Compound & System & Method & Remark & Quadrupole coupling C_Q of ¹⁷O [MHz] \\
\hline
amorphous ternary oxide containing gallium and zinc in a mole ratio of 1 to 1 & O atom (bonded to 1 Ga and 2 Zn; 2.97 Å from the defect) at an O vacancy holding one H (charge -1; as H on metal; the missing O was bonded to 2 Ga and 1 Zn; nearest metals Ga at 1.4 Å, Ga at 2.0 Å, Zn at 2.0 Å, Ga at 3.3 Å and Ga at 3.5 Å) & HSE06 on r2SCAN geometries & such values missed their lab check; a learned potential made the glass; metals trap two of the electrons; includes a lasting rearrangement of the glass & -4.09 \\